At the r²SCAN level, an Ag–H defect pair ($\mathrm{Ag_{Si}}$–$\mathrm{H_{i}}$) in silicon (charge -1, Cs symmetry, atom: the defect's H, with 1 Si and 1 Ag as neighbours) shows a bond angle θ(Si-H-Ag) of 114 degrees.